Computed values

Calculations on the reaction Rh(Me-amd)(CO)2* + H* → Rh(CO)2* + HMe-amd* on Rh(111) (HMe-amd: N,N'-dimethylacetamidine, Me-amd: N,N'-dimethylacetamidinate) with rev-vdW-DF2 (remark: DFT didn't follow the whole path) yield a dTS(Rh-N), breaking bond of 3.35 Å, a dTS(N-H), forming bond of 1.50 Å, a magnitude of the TS imaginary frequency with the slab atoms held fixed of 868 cm^-1, a net atomic Bader charges summed over the adsorbate in the transition state of -0.38 e and an E_ZPE(TS) − E_ZPE(IS) of -0.04 eV.
With rev-vdW-DF2, we obtain for the reaction Rh(Me-amd)* + H* → Rh* + HMe-amd* on Si-terminated MnP-type RhSi(011) (axes b < a < c) (HMe-amd: N,N'-dimethylacetamidine, Me-amd: N,N'-dimethylacetamidinate) (remark: the saddle is only one stage's, and another may be higher; DFT didn't follow the whole path) a dTS(Rh-N), breaking bond of 2.18 Å, a dTS(N-H), forming bond of 1.50 Å, a magnitude of the TS imaginary frequency with the slab atoms held fixed of 724 cm^-1, a net atomic Bader charges summed over the adsorbate in the transition state of -0.76 e and an E_ZPE(TS) − E_ZPE(IS) of -0.06 eV.